iron gallium iodide FeGaI6 (Cm), pressure: 0.5 GPa by rev-vdW-DF2 → maximum site-projected spin moment 3.456 Bohr magnetons
Ru2Ir9Co intermetallic (P4/mmm), +2.4% isotropic strain within the (001) plane by MS1 (remark: doubtful) → maximum site-projected spin moment 1.816 Bohr magnetons
Ba2CoZnO2S2 (P3m1), +2.4% isotropic strain within the (0001) plane by HSEsol → maximum site-projected spin moment 2.593 Bohr magnetons
cesium copper fluoride CsCuF3 (P4/mbm) by HSE06 → maximum site-projected spin moment 0.824 Bohr magnetons
MnS2 (P63mc), spins up-up-down-down by LDA → maximum site-projected spin moment 2.180 Bohr magnetons, energy difference ΔE with respect to the FM-initialised solution -3.374 meV per Mn atom; vs expt.: MnS2 (Pa-3): ordered moment 5 μB (for Mn, 4.2 K)
rubidium cobalt fluoride Rb2CoF6 (Fm-3m), using the Cs2CoF6 cell parameters by HSE06 → maximum site-projected spin moment 1.012 Bohr magnetons
C12H11Cl3CoN6 (P-1) by r²SCAN+rVV10 → maximum site-projected spin moment 2.469 Bohr magnetons
CoCu3 intermetallic (Pm-3m), parallel spin configuration by LDA → maximum site-projected spin moment 1.110 Bohr magnetons